Computed values

Compound  Symmetry  Method  Ordinary refractive index at 589 nm  Refractive index for 589 nm light polarised parallel to the c-axis
Cs2PtBr4 (cesium platinum bromide)  No. 123  r2SCAN+rVV10 shifted to the HSE06 gap  1.88  1.68